Simulation summary

1. TaRhGa (P-6m2): r²SCAN Ta 5d PDOS per atom integrated over occupied states 3.9, occupied Ta 5d band center relative to the Fermi level -2.55 eV, Rh 4d PDOS per atom integrated over occupied states 8.2, occupied Rh 4d band center relative to the Fermi level -3.04 eV, Ga 4s PDOS per atom integrated over occupied states 1.1, occupied Ga 4s band center relative to the Fermi level -7.26 eV
2. CuAu5Ge (C2/c): r²SCAN Ge 4p PDOS per atom integrated over occupied states 3.1, occupied Ge 4p band center relative to the Fermi level -4.31 eV